V$_{12}$Sr$_{19}$O$_{49}$ (#143), element: O by r²SCAN -> average screening-induced shift of the oxygen 1s level 1.54 eV
TbOCl (R-3m), temperature: 300, mass of: Cl, mass: 79.9 by Boltzmann equation in r2SCAN+rVV10, with Cl's mass set to 79.9 -> coherence fraction κ$_{C}$/(κ$_{P}$ + κ$_{C}$) at room temperature from r2SCAN BTE calculations with one element's mass modified 1 %, 4-phonon to total scattering rate ratio τ$_{4ph}$⁻¹/τ$_{tot}$⁻¹ for heat-carrying modes with one element's mass rescaled (phonon BTE, r2SCAN, 300 K) 7 %, phonon mean free path at 50% cumulative lattice thermal conductivity at room temperature (BTE, r2SCAN, one element's mass changed) 54.3 nm